Simulation summary

With r2SCAN+rVV10, we obtain for AgZnGaS3 in Cm a magnetic moment of 0.00 μB per atom.

With r2SCAN+rVV10, we obtain for tetragonal Na2ZnSiSe3S in P-4m2 a bulk modulus of 35 GPa.

With hybrid DFT (HSE06), we obtain for monoclinic CaAg8Cd2MnGe4Te8Se8 in C2 a calculated band gap of 0.90 eV.

With DFT (r2SCAN), we obtain for triclinic TlBiMoO5 in P-1 a formation energy of -1.62 eV per atom.

Calculations on the (001) surface of I-Cu2MoS4 with r2SCAN+rVV10 yield an ionization energy of 5.94 eV.

With DFT (r2SCAN), we obtain for the (11-20) surface of rhombohedral Ba3AgSbO6 in R-3c a surface energy of 0.75 J/m².

With DFT (r2SCAN), we obtain for the (201) surface of Hf2FeIr5B2 in P4/mbm a surface energy of 2.35 J/m².

With DFT (r2SCAN), we obtain for the (10-11) surface of hexagonal Zr4W3Mo3Si2 in P-6m2 a surface energy of 2.58 J/m².

Calculations on HfNTe in C2/m with DFT (r2SCAN) yield a formation energy of -1.34 eV per atom.

With DFT (r2SCAN), we obtain for the (103) surface of tetragonal NiCuZn2 in P4/mmm (treated as non-magnetic) (remark: perhaps lowered by a distortion) a surface energy of 1.46 J/m².

With DFT (r2SCAN), we obtain for the (110) surface of tetragonal CdSb2O6 in P4_2/mnm a surface energy of 1.09 J/m².

Calculations on Cs2K2ZnAl3Si4 in Cmm2 with DFT (r2SCAN) yield a density of 2.93 g/cm³, a cohesive energy of 2.92 eV/atom and a states at Fermi level of 0.176 per eV per atom.